DFT results

RbTlTe2 (I4/mcm, #140); r2SCAN+rVV10; bulk modulus: 20 GPa
BaAuP (P63/mmc, #194); r2SCAN+rVV10; shear modulus: 39 GPa; Young's modulus: 99 GPa